Formula	Symmetry	System	Theory	Remark	Result
gas-phase reaction Ru(Me-amd)2(CO)2 + NH3 → Ru(NH2)(Me-amd)(CO)2 + HMe-amd	-	Me-amd: N,N'-dimethylacetamidinato	PBE0-D3(BJ)	not checked against measurements	enthalpy of reaction at 298 K 114.7 kJ mol⁻¹; entropy change of the reaction at 298 K and 1 bar 45 J/(mol K)
clean 2×1 Si(001) with all top-layer sites occupied by germanium	-	reaction Sb (adatom) + Ge (top layer) → Sb (top layer) + Ge (adatom) (an adatom's exchange into the top layer), 2.36 nm² cell	r2SCAN+rVV10	-	zero-point correction to the activation barrier -0.02 eV; ZPE(final state) − ZPE(initial state) 0.00 eV
an adlayer of NH on Si-terminated C49-TiSi2(021) (axes a < c < b)	-	1.36 nm² cell	rev-vdW-DF2	the surface itself rearranges	Φ(θ = 14.7 nm⁻²) 2.87 eV; mean Bader charge per adsorbate at 14.7 per nm² -1.44 e; Φ(θ = 15.5 nm⁻²) 3.42 eV; mean Bader charge per adsorbate at 15.5 per nm² -1.43 e
otherwise H-passivated Si(110) surface	-	reaction PCl3(g) → PCl2* + Cl* (dissociative adsorption) at two bonded surface atoms (bare Si and bare Si), 1.25 nm² cell	RPBE//r2SCAN+rVV10	not checked against measurements	adsorption energy prior to reaction, negative for binding 0.31 eV; reaction energy relative to the separated reactants -1.84 eV
nitrogen substituting for oxygen in amorphous indium gallium zinc oxide (In:Ga:Zn = 5:1:6)	-	at an O site originally bonded to Zn at 1.91 Å, Zn at 1.93 Å, Zn at 1.94 Å, Zn at 1.98 Å	HSE06 (relaxed in HSE06)	a learned potential made the glass; not checked against measurements, and a related check on crystals missed; the RPA puts such levels lower in energy; one site in one model	trap depth Ec − Et (−/+) 1.01 eV
second intermediate in the aqueous cleavage of the Si-O bond of Si(OH)3-OSiH3 (a cluster model of SiO2) by NH2OH (by its O)	-	3 further explicit waters, etchant at 1 mol/L, associative path; at this point: adduct	ωB97M-V/SMD//B3LYP-D4	-	Wiberg bond order between the central Si and the leaving O 0.39; IAO atomic charge at the Si centre 1.87 e; net atomic charge of the leaving O from IAO population analysis -0.85 e
HfO2	P21/c	baddeleyite structure, axes a < b < c, β = 100°, in compression along [001], other stresses relaxed	r2SCAN	past the first instability in r2SCAN	lateral strain ε_lat parallel to [010] at 20% axial shortening 4.2 %; lateral strain ε_lat parallel to [010] at 22% axial shortening 4.7 %; lateral strain ε_lat parallel to [010] at 24% axial shortening 5.4 %; lateral strain ε_lat parallel to [010] at 25% axial shortening 6.1 %; lateral strain ε_lat parallel to [010] at 25.5% axial shortening 6.6 %
β-Ga2O3 (C2/m) with Ce on 2.5% of the Ga sites (9.5×10²⁰ cm⁻³)	-	periodic array of neutral dopants, site beside 6 O, at the undoped r2SCAN lattice, no spin-orbit coupling	r2SCAN	the same calculation in HSE06 missed its lab check; dopant states pin the Fermi level, so the carrier count is an estimate	calculated doped-minus-undoped band gap difference using the host-like band edges 0.108 eV
aqueous cleavage of the Si-O bond of Si(OSi(OH)3)F2-OSi(OH)3 (a cluster model of SiO2) by F⁻	-	3 further explicit waters, etchant at 1 mol/L, an alternative to the lowest path found, associative path	ωB97M-V/SMD//B3LYP-D4	this method missed its lab check	activation free energy at 25 °C (largest rise from the reactants or any earlier minimum) 56.7 kJ mol⁻¹
short-circuited SrRuO3/BaTiO3/SrRuO3 (001) capacitor with a tetragonal P4mm film and SrO-terminated electrodes	-	17 cation planes thick, ending in TiO2, at -2.2% biaxial strain, cubic perovskite SrRuO3 strained to fit the film, abrupt single-domain model	RPBE on r2SCAN+rVV10 geometries	the same calculation in HSE06 missed its lab check; sensitive to spin; a band edge is near the Fermi level in r2SCAN+rVV10, so carriers may spill into the film	electron Schottky barrier height with polarization pointing away from the interface 1.13 eV; φBn at the interface where P points from the film into the electrode -0.03 eV; hole Schottky barrier height with polarization pointing away from the interface 0.81 eV; Schottky barrier for holes ΦBp (P toward the contact) 1.98 eV
gas-phase dissociative ionization e⁻ + ZnEt2(NH3) → ZnEt(NH3)⁺ + C2H5 + 2 e⁻	-	-	r2SCAN-D4//ωB97X-D3(BJ)	not checked against measurements	Eth (thermochemical, 0 K) 7.63 eV
4H-carborundum	-	Ni dopant on a Si site, 4H polytype, charge 0, spin 1, on the hexagonal site of Si, about Cs symmetry, nucleus: Si with 4 C at 1.87 to 1.89 Å, 3.11 Å from the atom with the most spin, mean of 2 alike	r2SCAN on HSE06 geometries	the isotropic part lacks core polarization	isotropic ²⁹Si hyperfine parameter A_iso -7.34 MHz; anisotropic ²⁹Si hyperfine constant b (A∥ = a + 2b) -0.81 MHz
Si dangling bond (backed by two Si and one O) with added Br near the interface of HfO2/SiO2 on Si(001)	-	0.6 Å into the Si from interface 1, the upper (001) face of Si against SiO2	HSE06	one site in one model; shallow levels aren't counted; a lower structure may be missing	thermodynamically stable charge state across the entire band gap of Si 0.00 e
step in which adsorbed C2H2 and adsorbed O react to give adsorbed CHC and adsorbed OH on Ni(111)	-	-	harmonic transition-state theory on rev-vdW-DF2	this method missed its lab check on barriers	200 °C forward rate constant per site at unit coverages, log10(k/s⁻¹) -2.0; 300 °C forward rate constant per site at unit coverages, log10(k/s⁻¹) 0.7; 400 °C forward rate constant per site at unit coverages, log10(k/s⁻¹) 2.7; log10 of the site-normalized backward rate constant in s⁻¹ at unit coverages, 300 °C 4.9
W on N's site in free-standing monolayer h-BN	-	-	r2SCAN+rVV10	such values missed their lab check	trap level Et − Ev (0/+) 0.26 eV; charge-state transition energy E(+1/0) on the absolute vacuum scale -5.78 eV; trap level Et − Ev (−/0) 3.50 eV; charge-state transition energy E(0/-1) on the absolute vacuum scale -2.54 eV
Al(EtCp)I2 adsorbed on Al/Co-terminated CoAl(110)	-	-	detailed balance with unit sticking on RPBE//rev-vdW-DF2	the same calculation in rev-vdW-DF2 missed its lab check on binding energies; a bond is so stretched that an adsorbate may be little more than its pieces; some starts fell apart, so it may be short-lived	log10(k_des/s⁻¹) at 200 °C 1.6; log10(k_des/s⁻¹) at 300 °C 4.7; log10(k_des/s⁻¹) at 400 °C 6.9
Si dangling bond with two Ge back bonds and one Si back bond near the interface between a HfO2/SiO2 stack and Si0.75Ge0.25(001) strained to the Si lattice constant	-	0.6 Å into the Si0.75Ge0.25 from interface 4, the lower (001) face of Si0.75Ge0.25 against SiO2, total charge 0, reaction: Si• + H2O → Si-OH + H	HSE06	one path at one site in one model; the released atom ends up bonded, not free; may include a change elsewhere in the stack; not checked against measurements	initial-state energy relative to the isolated neutral dangling bond and gas-phase H2O 0.18 eV; ETS relative to neutral DB + H2O(g) 1.43 eV; relative energy of the final state (zero: separated neutral dangling bond and H2O gas molecule) 0.14 eV
Rh(CH3C(O)CC(CH3)O)(CO)2* on Al–Rh-terminated RhAl(110)	-	-	rev-vdW-DF2	-	longest carbon-oxygen bond length in the adsorbate 1.33 angstrom
amorphous InGaZnO4 of low density (5.24 g/cm³)	-	Ga atom (neighbours O at 1.80, 1.86 and 1.88 Å; H at 1.64 Å; nearest metal Zn at 2.98 Å; 1.64 Å from the defect) at an O vacancy holding two H (charge 0; as two H on metals; the missing O was bonded to 2 Ga and 1 Zn; nearest metals Ga at 1.7 Å, Ga at 1.9 Å, Zn at 3.4 Å, In at 3.9 Å and Ga at 4.1 Å)	r2SCAN	such values missed their lab check; a learned potential made the glass	⁷¹Ga C_Q 13.6 MHz; asymmetry parameter η of the electric field gradient tensor 0.86
gas-phase reaction ScCp2H → ScCp2 + H	-	-	a collision-limit estimate on r2SCAN-D4//PBE0-D3(BJ)	not checked against measurements	upper-bound log10 k(p→∞) at 200 °C, with k in s⁻¹ -14.0; upper-bound log10 k(p→∞) at 300 °C, with k in s⁻¹ -8.7; upper-bound log10 k(p→∞) at 400 °C, with k in s⁻¹ -4.9
CaF2 (calcium difluoride)	Fm-3m	Ta dopant on a Ca site	HSE06	this charge state isn't settled	nearest-neighbor Ta-F distance (charge state -1) 2.05 angstrom; distance of the Ta atom from the lattice site, charge -1 0.66 angstrom; nearest-neighbor Ta-F distance (charge state -2) 2.08 angstrom; distance of the Ta atom from the lattice site, charge -2 0.91 angstrom; nearest-neighbor Ta-F distance (charge state -3) 2.25 angstrom; distance of the Ta atom from the lattice site, charge -3 0.49 angstrom
fluorinated alpha-Al2O3(0001) with 15.3 bridging F/nm², following adsorption of 1.5 HF/nm²	-	removal of one surface atom as AlF3(g), 1.37 nm² cell	RPBE//r2SCAN+rVV10	not checked against measurements; a rebuilt layer, which a real surface needn't reach; an upper bound	removal energy at the easiest site found, with any ligands taken from the surface 1.79 eV
the gas-phase ligand exchange CuCl + BH3 → CuH + BH2Cl	-	-	collision-limit rate theory on ωB97M-V//ωB97X-D3(BJ)	not checked against measurements; no saddle was found, and the real rate may be far lower	upper limit to log10 of the reaction efficiency k/k_coll at 100 °C (high-pressure limit) -2.9; upper limit to log10 of the reaction efficiency k/k_coll at 200 °C (high-pressure limit) -2.3; upper limit to log10 of the reaction efficiency k/k_coll at 300 °C (high-pressure limit) -1.9; upper limit to log10 of the reaction efficiency k/k_coll at 400 °C (high-pressure limit) -1.6
rupture of the Si–N linkage of Si(NH2)2(OH)–NH2 (a molecular model of silicon nitride) by HF and H3O⁺ acting together in water	-	3 further explicit waters, etchant at 1 mol/L, its parts already together, associative path	r2SCAN-D4/SMD//B3LYP-D4	this method missed its lab check; another path, with a much lower barrier, may be taken instead; ωB97M-V's Si-N barriers are far below those from measured etch rates	activation free energy at 25 °C (largest rise from the reactants or any earlier minimum) 50.9 kJ mol⁻¹; log10 of the Eyring rate constant per bond (s⁻¹) at 25 °C and 1 M preassociated etchant 3.9